| crystal | space group | case | functional | remark | result |
|---|---|---|---|---|---|
| amorphous Si3N4 with 4.3 NH2 and 4.3 NH per nm² | - | MoCl5 adsorbed on a full inhibitor layer of acetic acid (bound by AcOH + NH2* → C2H3O2* + NH3; 4.3 per nm²), less one molecule per cell,, 1.16 nm² cell | optB88-vdW//r²SCAN+rVV10 | not checked against measurements; one patch of a glass that a learned potential made; the slab has a lower form | molecular adsorption energy (negative if bound) -1.40 eV |
| Br + Rh system (two neutral atoms in free space) | - | lowest electronic state found, classical scattering by the repulsive part of the potential, by centre-of-mass energy | scalar-relativistic r²SCAN | not checked against measurements | momentum-transfer cross section (at 100 eV) 4.50 Å²; momentum-transfer cross section (at 300 eV) 2.95 Å²; momentum-transfer cross section (at 1000 eV) 1.63 Å²; momentum-transfer cross section (at 3000 eV) 0.852 Å² |
| wurtzite ZnO | P63mc | N on O's site, in its lowest form at each charge | HSE06 | not checked against measurements | change in formation energy at a hydrostatic volume change of -1.5% (charge -1, Fermi level at the valence band top) 9 meV; change in formation energy at a hydrostatic volume change of +1.5% (charge -1, Fermi level at the valence band top) -12 meV; change in formation energy at -2% biaxial strain in the (001) plane (charge -1, Fermi level at the valence band top) -13 meV; change in formation energy at +2% biaxial strain in the (001) plane (charge -1, Fermi level at the valence band top) 4 meV; change in formation energy at -1% strain under uniaxial stress along [100] in the most favourable orientation (charge -1, Fermi level at the valence band top) -19 meV; change in formation energy at +1% strain under uniaxial stress along [100] in the most favourable orientation (charge -1, Fermi level at the valence band top) -16 meV |
| wurtzite GaN with Zn on 4.17% of the cation sites and Nb on 2.08% of the cation sites | - | stress-free, one quasi-random Ga45Zn2NbN48 cell, lowest unconstrained path found for polarization reversal in 48 formula units | r²SCAN+rVV10 | - | volume per cation site (at the transition state) 23.36 Å³; c/a ratio (at the transition state) 1.647; computed band gap (at the transition state) 2.05 eV |
| the gas-phase dissociative electron attachment e⁻ + GaMe2(NMe3) → GaMe2⁻ + NMe3 | - | - | r²SCAN-D4//ωB97X-D3(BJ) | not checked against measurements | thermochemical threshold energy at 0 K -0.11 eV |
| wurtzite AlN | P63mc | Na on Al's site, charge -2, no free-carrier scattering, 1e20 defects/cm³, 300 K, relaxation-time approximation | r²SCAN + T-matrix and Boltzmann transport | this method missed its lab check on dopants that give free carriers; the defect's scattering is probably a little low | phonon frequency (below which 50% of the heat is carried) 3.3 THz; phonon mean free path (below which 50% of the heat is carried) 570 nm |
| solid Ru(C9H12)(C10H8) (C9H12 has SMILES C1=CC2CC=CC(C1)C2, C10H8 has SMILES c1ccc2ccccc2c1) | - | molecular crystal, space group P-1, 2 formula units per primitive cell | r²SCAN+rVV10//rev-vdW-DF2 | the same calculation in rev-vdW-DF2 missed its lab check on differences between like compounds | static sublimation energy (no vibrations) 128.5 kJ/mol; sublimation enthalpy at 298 K 123.6 kJ/mol |
| gaseous GaBr3(CO)⁺ | - | doublet, cation of: tribromo(carbonyl)gallium | ωB97X-D3(BJ) | - | highest Hirshfeld spin population on one Br atom 0.50; Hirshfeld spin population on the carbonyl ligand 0.00 |
| free-standing (111) slab of polar orthorhombic (Pca21) Hf$_{0.5}$Zr$_{0.5}$O$_{2}$ with 2 cation layers | - | polar axis c, Hf and Zr in alternate planes, with 4 × (O replaced by 2 F) on each face per 45 Å² cell | PBEsol on r²SCAN+rVV10 geometries | not checked against measurements; includes the effect of the field from its faces' net charge; it may have no barrier to the lower form; only metastable | excess energy per surface area (mean of both faces, relative to the crystal and free HF and H2O at 0 K) -0.677 J/m²; energy relative to the bulk monoclinic (P21/c) phase and free HF and H2O at 0 K -424.5 meV per cation; energy change from the bare film (per O replaced by 2 F, taking up HF and giving off H2O, negative if favorable) -1.356 eV |
| 6H-AlCaSi | - | r2SCAN structure | LAK | - | ballistic conductance per area (across the (0001) plane) 0.151 ×10¹⁵ S/m²; ballistic conductance per area (across the (10-10) plane) 0.366 ×10¹⁵ S/m²; ballistic conductance per area (across the (11-20) plane) 0.364 ×10¹⁵ S/m²; ballistic conductance per area (across the (10-11) plane) 0.363 ×10¹⁵ S/m² |
| F⁻-mediated splitting of In(OH)F(H$_{2}$O)-NHIn(OH)$_{2}$(H$_{2}$O) (InN model cluster) at its In–N bond under aqueous conditions | - | 3 further explicit waters, etchant at 1 mol/L, a path on which the metal first binds the new group | r²SCAN-D4/SMD//B3LYP-D4 | this method missed its lab check; the metal has fewer neighbors than in many solids, so may react far more easily than its film; the metal may hold too few waters; ωB97M-V's barriers on metals are below measured ones; forms with a further bridge, which can be much lower, were left out | Gibbs energy barrier at 25 °C (largest rise from the reactants or any minimum reached first) 61.6 kJ/mol; log10 of the Eyring rate per bond in s⁻¹ (25 °C, 1 mol/L of etchant) 2.0 |
| a-InGaZnO$_{4}$ | - | O atom (bonded to 1 In, 1 Ga and 2 Zn; 2.97 Å from the defect) at an O vacancy (charge 0; the missing O was bonded to 1 In and 2 Zn; nearest metals Zn at 1.9 Å, In at 1.9 Å, Zn at 2.3 Å, Ga at 2.8 Å and Ga at 3.0 Å) | HSE06 on r²SCAN geometries | such values missed their lab check; a learned potential made the glass | quadrupole coupling C_Q of ¹⁷O -3.01 MHz |
| SiO$_{2}$ (amorphous, surface OH: 4.1 nm⁻²) | - | band of the antisymmetric C-H stretch of CH3 bonded to N (the highest in wavenumber of 3 such; one mode per cell) at the reacting site after the step O-H* + O-Hf(C5H5)(NMe2)2* → (O)2Hf(C5H5)(NMe2)* + HNMe2 (earlier: HfCp(NMe2)3 binds at O-H and loses NMe2 as HNMe2), 1.5 nm² cell | r²SCAN+rVV10 | one small patch, and a learned potential made the glass; the product may have lower forms | mean length of the stretching bonds 1.092 Å; Cartesian force constant between the bond's two atoms (along the bond) 30.3 eV/Å² |
| a free-standing (001) film of 6 cation layers cut from brookite (Pbca) TiO2 | - | indexed on a 9.2 × 5.4 × 5.1 Å cell, with 2 × (O added as a peroxide) on each face per 50 Å² cell | r²SCAN+rVV10 | not checked against measurements | mean bond length in cation layer 1 (counted from the face with the higher vacuum level) 1.923 Å; mean bond length in cation layer 2 (counted from the face with the higher vacuum level) 1.942 Å; mean bond length in cation layer 3 (counted from the face with the higher vacuum level) 1.944 Å; mean bond length in cation layer 4 (counted from the face with the higher vacuum level) 1.945 Å; mean bond length in cation layer 5 (counted from the face with the higher vacuum level) 1.942 Å; mean bond length in cation layer 6 (counted from the face with the higher vacuum level) 1.954 Å |
| bare Al(111) | - | surface Al atom (bonded to 11 Al, and to Mo of the adsorbate; 2.3 Å below the adsorbate-free surface's top heavy atom; one of 2 alike) beside the adsorbed product of the step MoO2Cl* → MoO2* + Cl* (earlier: MoO2Cl2 dissociates at its bond to Cl), coverage 0.91 per nm² | r²SCAN ΔSCF on r²SCAN+rVV10 geometries | its lab check passed, but had no case like this; the product may have lower forms | core-level Al 2p3/2 binding energy (from the Fermi level, calibrated to one measured line) 72.49 eV; core-level Al 2p3/2 binding-energy shift (relative to the substrate's own line) -0.17 eV; initial-state part of the Al 2p3/2 shift (relative to the substrate's own line) -0.27 eV; final-state (screening) part of the Al 2p3/2 shift (relative to the substrate's own line) 0.10 eV |
| PF2 adsorbed on Si-terminated hexagonal MoSi2(10-11) | - | - | r²SCAN+rVV10//rev-vdW-DF2 | the same calculation in rev-vdW-DF2 missed its lab check; the surface itself rearranges | formation energy (against HF(g), PH3(g) and H2(g)) -2.24 eV |
| dissociation of adsorbed N$_{2}$H$_{4}$ into 2 adsorbed NH$_{2}$ on Rh(111) with 2.0 preadsorbed CH$_{2}$CHCH$_{2}$ per nm² | - | 1.01 nm² cell | harmonic transition-state theory on rev-vdW-DF2 | this method missed its lab check on clean surfaces' barriers; any barrier to entering the layer is left out | log10 of the reaction probability per collision from the gas (300 °C, if the layer doesn't block it) 0.0 |
| In-Zn-O in the amorphous phase (In:Zn at. ratio 1:5) | - | Zn atom (neighbours O at 1.98, 1.99 and 2.00 Å; H at 1.71 Å; nearest metal Zn at 3.00 Å; 1.71 Å from the defect) at an O vacancy holding one H (charge -1; as H on metal; the missing O was bonded to 4 Zn; nearest metals Zn at 1.8 Å, Zn at 1.9 Å, Zn at 2.4 Å, Zn at 2.6 Å and Zn at 3.2 Å) | LAK ΔSCF on r²SCAN geometries | not checked against measurements; a learned potential made the glass; it may ionize in a larger cell; metals trap two of the electrons, and in HSE06 such forms are almost never as stable as charge +1; without the cell's charged background, about 0.2 eV higher per unit of positive charge | core-level Zn 2p binding-energy shift (relative to its element's mean in the defect-free film) 0.46 eV |
| an extra H atom in amorphous Ta36Si14N50 | - | in one cell, at the highest saddle of the easiest endless path, with nearby atoms Si 1.56, Ta 1.81, Ta 1.84 Å away, without zero-point energy | PBEsol on rescaled r²SCAN geometries | not checked against measurements; for H in metallic glasses such barriers are mostly above the measured ones; a learned potential made the glass | activation energy of permeation (per atom, from H2 gas) 1.36 eV; activation energy of diffusion 2.16 eV |
| Ru(10-11) with adsorbed cyclo-CH$_{2}$CH$_{2}$CH$_{2}$CH$_{2}$CH$_{2}$CH | - | - | RPBE//rev-vdW-DF2 | the same calculation in rev-vdW-DF2 missed its lab check | formation energy (against CH4(g) and H2(g)) 5.80 eV |
| heavily doped Si (Fd-3m) with In substituting for 1.56% of the host atoms (7.7×10²⁰ cm⁻³) | - | periodic array of neutral dopants, at the undoped r2SCAN lattice, no spin-orbit coupling | HSE06 on r²SCAN geometries | not checked against measurements | Fermi level below the valence band edge (undoped host with as many holes in jellium) 0.259 eV |
| gaseous RuH2Cl | - | name: chlorodihydridoruthenium | ωB97M-V//ωB97X-D3(BJ) | not checked against measurements; a species has a lower, rearranged form | vertical ionization energy 8.86 eV; vertical electron affinity 1.45 eV; adiabatic electron affinity 2.38 eV |
| monoclinic HfO2 | P21/c | interstitial Mo, charge +2, spin 1, about Ci symmetry, nucleus: Hf with 7 O at 2.05 to 2.30 Å and 1 Mo at 2.56 Å, 2.56 Å from the atom with the most spin, mean of 2 alike | r²SCAN on HSE06 geometries | hardly checked against measurements for such a metal; the ground state is unsure; the isotropic part lacks core polarization | isotropic ¹⁷⁷Hf hyperfine coupling a -3.79 MHz; axial ¹⁷⁷Hf hyperfine coupling b (A∥ = a + 2b) -0.23 MHz |
| B-Nb2O5 | C2/c | H on O's site, on the 8f site with 2 Nb neighbours at a mean 1.94 Å, in the growth that favours it most, with chemical potentials relative to the elements of -0.71 eV for H and -3.19 eV for O | r²SCAN with HSE06 band edges + a polaron self-interaction correction | not checked against measurements | formation energy with Fermi level at valence band top (charge 0) 1.95 eV |
| theta-Al$_{2}$O$_{3}$ | C2/m, #12 | fluorine substitutional on oxygen neighboring a nitrogen substitutional on oxygen, in its lowest form at each charge | HSE06 | not checked against measurements | change in formation energy at a hydrostatic volume change of -1.5% (charge -2, Fermi level at the valence band top) 184 meV; change in formation energy at a hydrostatic volume change of +1.5% (charge -2, Fermi level at the valence band top) -182 meV; change in formation energy at -2% biaxial strain in the (001) plane (charge -2, Fermi level at the valence band top) 437 meV; change in formation energy at -1% strain under uniaxial stress along [100] (charge -2, Fermi level at the valence band top) 66 meV; change in formation energy at +1% strain under uniaxial stress along [100] (charge -2, Fermi level at the valence band top) -58 meV |
| clean TiN(100) | - | reaction Ru(PhEt)(Et-chd) → Ru(PhEt)* + Et-chd* (Ru(PhEt)(Et-chd) = (1-ethyl-1,4-cyclohexadiene)(ethylbenzene)ruthenium) at a full inhibitor layer of ethanol (bound by EtOH → C2H5O* + ½ H2; 6.7 per nm²), less one molecule per cell,, 1.78 nm² cell | optB88-vdW//r²SCAN+rVV10 | not checked against measurements; from a constrained structure, not a true saddle; its electronic state is in doubt | transition-state energy (relative to the separated reactants) 4.54 eV; activation barrier (from the adsorbed state) 5.52 eV; shift of the transition-state energy by the inhibitor (inhibited less uninhibited surface, each at its best site) 4.57 eV |
| V_O with added S near the a-SiO$_{2}$/a-InGaZnO$_{4}$ interface (model 2) | - | 0.5 Å into the amorphous InGaZnO4 from interface 2 | HISS | one site in one model; the defect moves or rebonds away from this site; a lower structure may be missing; not checked against measurements | binding energy (positive if bound) relative to a free S atom (Fermi level at the VBM of amorphous InGaZnO4) -1.89 eV; binding energy (positive if bound) relative to a free S atom (Fermi level at mid-gap of amorphous InGaZnO4) 0.61 eV; binding energy (positive if bound) relative to a free S atom (Fermi level at the CBM of amorphous InGaZnO4) 4.16 eV |
| monoclinic (P21/c) Hf0.5Zr0.5O2 with Sc on 6.25% of the cation sites and compensating vacancies on 1.56% of the O sites | - | clamped to the polar phase's (111) plane at -1% biaxial strain, in its own lowest orientation, one quasi-random Hf15Zr15Sc2O63 cell | LDA | not checked against measurements; the monoclinic phase is strongly distorted | mean static permittivity (at fixed strain) 22.6; static permittivity normal to the film (at fixed strain, with its long axis at about 55° to the film's normal, its twofold axis at about 55° to the film's normal and the normal within its acute angle) 21.9; mean optical permittivity 5.11; lowest principal static permittivity (at fixed strain) 17.0; middle principal static permittivity (at fixed strain) 22.0; highest principal static permittivity (at fixed strain) 28.6 |
| gaseous GeF4(OH2) | - | - | PBE0-D3(BJ) | - | shortest Ge-F distance (centre to ligand) 1.694 Å; longest Ge-F distance (centre to ligand) 1.709 Å; Ge-O distance (centre to ligand) 2.259 Å; intrinsic atomic orbital charge on the central Ge 1.98 e; Bader charge on the central Ge 2.73 e |
| OH⁻-induced Si–O bond scission in Si(CH$_{3}$)$_{2}$(OH)–OSiH$_{3}$ (low-k OSG cluster model) in aqueous solution | - | 3 further explicit waters, etchant at 1 mol/L, associative path | PBE0-D3(BJ)/SMD//B3LYP-D4 | this method missed its lab check; the change with temperature is unreliable | log10 of the Eyring rate per bond in s⁻¹ (80 °C, 1 mol/L of etchant) 1.7 |
| Ga-Zn-O in the amorphous phase (Ga:Zn at. ratio 5:1) | - | O atom (neighbours Ga at 1.83 Å (which has 4 O), Ga at 1.84 Å (5 O), Zn at 1.96 Å (4 O); 2.4 Å from the defect) at interstitial H (charge 0; as H on metal; nearest metals Zn at 1.9 Å, Ga at 2.2 Å, Ga at 2.8 Å, Ga at 2.9 Å and Ga at 3.0 Å) | HSE06 on r²SCAN geometries | a learned potential made the glass; this form is never the stable one in HSE06 | net s spin on the atom (in its PAW sphere) 0.002 electrons; net p spin on the atom (in its PAW sphere) 0.060 electrons |
| bare NiSi (010) substrate (Pnma axes, b < a, c) | - | F atom (bonded to W, and to Si of the surface; F-W 2.13 Å, F-surface Si 1.83 Å) of intact adsorbed WF6, coverage 0.89 per nm² | RPBE ΔSCF on r²SCAN+rVV10 geometries | its lab check passed, but had no case like this; the thin slab distorts; the surface is metastable, as it has a lower form; partly dissociated, with a bond stretched by over 18%; at best metastable, as a reacted form is lower | core-level F 1s binding energy (from the Fermi level, calibrated to one measured line) 684.98 eV |